Calculated properties

When HfVCo4 (F-43m) is calculated with DFT (LDA), the electronic density of states near the Fermi level (within about 0.4 eV) is 1.644 states/eV per atom, the DOS spin polarization near EF is -0.39 % and the maximum atom-resolved spin moment is 0.044 μB.
When the (101) surface of Ca3Y (P4/nmm) (11.1 Å film) is calculated with DFT-r2SCAN, the workfunction is 2.75 eV.